First-principles data

With PET-MAD-S 1.6 (machine-learned potential), we obtain for delta-tungsten mononitride (P-6m2, no. 187) (+2.4% [1-100] uniaxial strain) a strain energy per atom of 7.193 meV per atom and a uniaxial stress σ (positive in tension) of 9.125 GPa.